Computed values

| formula | case | theory | remark | normal stress σ at a strain of 14.25% [GPa] | normal stress σ at a strain of 15% [GPa] |
|---|---|---|---|---|---|
| Si substituting for Mo at the Σ3 (111)[1-10] symmetric tilt grain boundary in bcc Mo | boundary area 0.17 nm² per silicon atom, laterally clamped tension normal to the boundary at 0 K, bicrystal with 30 sites, least width 4.5 Å, boundary spacing 14 Å, clean bicrystal length as gauge length, tension counted positive | PBEsol | not fully relaxed | 21.7 | 18.8 |